DFT results

r²SCAN+rVV10 run on SiH2(NEt2)2 adsorbed on bare GaN(10-10), adsorbed as the whole molecule, 0.55 per square nanometre (remark: partly dissociated, with a bond stretched by over 18%) finished: shortest N(adsorbate)-Ga(surface) bond length = 1.96 Å, shortest Si(adsorbate)-N(surface) bond length = 1.76 Å, largest Δd(Si-N) on adsorption = 0.426 Å, largest Δd(C-N) on adsorption = 0.041 Å, largest Δd(Si-H) on adsorption = -0.013 Å